Simulation summary

| formula | symmetry | case | theory | remark | result |
|---|---|---|---|---|---|
| gas-phase reaction SiBrCl3 → SiCl3 + Br | - | - | a collision-limit estimate on ωB97M(2)//PBE0-D3(BJ) with Lindemann falloff | not checked against measurements | log10 of an upper bound on the rate constant in s⁻¹ (300 °C, in 100 Pa of N2) -18.8 |
| AsNb | I41md | freestanding 0.69 nm thick membrane with (100) surface orientation, made, [010] transport, 4 ML slab, 300 K | PBEsol + non-self-consistent spin-orbit coupling on rescaled r2SCAN geometries | not checked against measurements; a slightly lower magnetic state may exist | ballistic conductance per width (Fermi level shifted by -0.2 eV) 3.70 G₀/nm; ballistic conductance per width (Fermi level shifted by -0.1 eV) 4.42 G₀/nm; ballistic conductance per width (Fermi level shifted by +0.1 eV) 3.07 G₀/nm; ballistic conductance per width (Fermi level shifted by +0.2 eV) 3.11 G₀/nm |
| diamond (C) | - | Pt_C, RTA at 300 K, q = -1, S = 3/2, n_def = 1×10²⁰ cm⁻³, without phonon–carrier scattering | HSE06 (partly with r2SCAN force constants) + T-matrix and Boltzmann transport | the same calculation in r2SCAN missed its lab check on dopants that give free carriers; leaves out scattering by the defect's spin or reorientation; from a small supercell, whose images affect the defect strongly | phonon frequency (below which 50% of the heat is carried) 13 THz; phonon mean free path (below which 50% of the heat is carried) 160 nm |
| C6H6(ads) on Mo(110) | - | simulation cell of 1.75 nm² in the surface plane | rev-vdW-DF2 | not checked against measurements; at best metastable in rev-vdW-DF2; a forced packing, past saturation | mean adsorption energy per adsorbate (negative if bound) (3.4 per nm²) -1.38 eV |